Simulation summary

Task: estimate the HSE06 hybrid DFT result for interstitial W in wurtzite GaN (P63mc) (net spin 1 μB at charge +3 and 2 μB at charge +2, in a metastable form at charge +3) (remark: the carrier changes its orbital on the way; from an extrapolated curve; such barriers missed their lab check, and real ones can be far lower).
Answer: Eb,p (classical, CC diagram, q = +2 before capture) 0.17 eV

Task: estimate the HISS result for V_Hf in monoclinic hafnium dioxide (spin magnetic moments of 1 and 0 μB in charge states -3 and -4, respectively) (remark: one charge is never the lowest (negative U); such barriers missed their lab check, and real ones can be far lower).
Answer: electron capture barrier Eb (classical, CCD, initial charge state q = -3) 0.81 eV and Marcus electron-capture barrier, q = -3 0.86 eV

Q: What does HSE06 hybrid DFT give for As on Si's site in beta-Si3N4 (P63/m) (net spin 0 μB at charge +1 and 1 μB at charge 0) (remark: one charge is never the lowest (negative U); such barriers missed their lab check, and real ones can be far lower)?
A: The electron capture barrier Eb (classical, CCD, initial charge state q = +1) is 0.22 eV, the Marcus electron-capture barrier, q = +1 is 0.06 eV, the Eb,p (classical, CC diagram, q = 0 before capture) is 0.92 eV and the Marcus-theory energy barrier to hole capture, initial charge 0 is 0.79 eV.

Task: estimate the r2SCAN meta-GGA result for the Ga_Si-V_Si complex in diamond cubic silicon (spin magnetic moments of 1 and 2 μB in charge states 0 and -1, respectively) (remark: the spin is unsure; the carrier changes its orbital on the way; such barriers missed their lab check, and real ones can be far lower).
Answer: electron capture barrier Eb (classical, CCD, initial charge state q = 0) 0.05 eV, Marcus electron-capture barrier, q = 0 0.10 eV and Marcus-theory energy barrier to hole capture, initial charge -1 0.25 eV